| compound | space group | theory | remark | energy of formation [eV per atom] |
|---|---|---|---|---|
| KH$_{2}$I | Pmmn | rVV10 | - | -0.86 |
| ZrTaAs$_{2}$ | P$\bar{6}$m2 | r2SCAN+rVV10 | - | -0.82 |
| Cu$_{2}$GaFeTe$_{4}$ | I$\bar{4}$ | HSE06 | doubtful: it includes the strain energy of another functional's geometry | -0.28 |
| ScB$_{3}$N$_{4}$ | P$\bar{4}$m2 | PET-OMat-S (machine-learned potential) | - | -0.90 |
| TaGa$_{2}$F$_{8}$ | C2/m | rVV10 | - | -2.68 |
| TiRh$_{2}$Al | I4/mmm | r2SCAN+SOC | - | -1.08 |
| AgCuAlTe$_{3}$ | P1 | PBEsol | - | -0.18 |
| CrSn$_{4}$ | Im$\bar{3}$m | HSE06 | - | 0.16 |
| Cu$_{2}$Ge$_{3}$O$_{8}$ | C2/m | r2SCAN | not the ground state | -1.41 |
| Y$_{2}$LuGaN | P4/mmm | OFR2 | - | -1.11 |
| Ti$_{2}$MoSi$_{6}$ | C222 | mBEEF | doubtful: it includes the strain energy of another functional's geometry | -0.44 |
| ScAuO2 | R-3m | MACE-MPA-0+D3(BJ) (machine-learned potential) | - | -2.34 |
| RuPd$_{3}$Al$_{4}$ | Im$\bar{3}$m | PBEsol | - | -0.86 |
| MgZnCdSSe$_{2}$ | Cc | HSE06 | - | -1.05 |
| GaAl$_{3}$P$_{3}$As | Pm | PBEsol | - | -0.49 |
| Mn$_{6}$Mo$_{2}$W | Fmmm | LDA | doubtful: it includes the strain energy of another functional's geometry | 0.46 |